Crystal & Space group & Functional & ΔH$_f$ [eV atom⁻¹] \\
\hline
RbHg$_2$InTe$_4$ (rubidium mercury indium telluride) & I222 & DFT-LDA & -0.37 \\
Mg2Ga2O2Se3 & P-3m1 & rev-vdW-DF2 & -1.41 \\
NaAlTiSe$_4$ (sodium aluminum titanium selenide) & I-4 & SCAN & -1.11 \\
Cu$_2$Ge (copper germanide) & P-62m & r2SCAN meta-GGA & 0.19 \\
ordered In$_{0.25}$Ga$_{0.75}$As$_{0.25}$Sb$_{0.75}$ & Amm2 & AM05 & -0.16 \\
KMgBiI$_6$ (potassium magnesium bismuth iodide) & P312 & MACE-MPA-0 (machine-learned potential) & -1.06 \\
Ga$_2$B$_3$NSb$_4$ & R3m & r2SCAN meta-GGA & 0.58 \\
intermetallic Ir$_2$Ni & P-3m1 & PET-OMat-S (machine-learned potential) & 0.02 \\